Task: estimate the RPBE on r²SCAN geometries result for Na-for-W substitution in amorphous Ru$_{46}$W$_{28}$N$_{26}$ (averaged over sites) (remark: not checked against measurements; a learned potential made the glass; only 1 site gave a value; sites were chosen for an easy hop of the host's atom).
Answer: dopant–vacancy pair binding energy, adjacent W vacancy, positive if attractive -0.57 eV, vacancy-mediated migration barrier into an adjacent W vacancy 0.17 eV and relative activation energy for vacancy hopping vs W (barrier difference less binding) -0.65 eV

Task: estimate the PBEsol on r²SCAN geometries result for Sb-for-W substitution in amorphous W$_{64}$B$_{20}$N$_{16}$ (averaged over sites) (remark: not checked against measurements; a learned potential made the glass; some hops don't start from their lowest state; some hops differ from the host atom's; only 2 sites gave a value; sites were chosen for an easy hop of the host's atom).
Answer: dopant–vacancy pair binding energy, adjacent W vacancy, positive if attractive 0.94 eV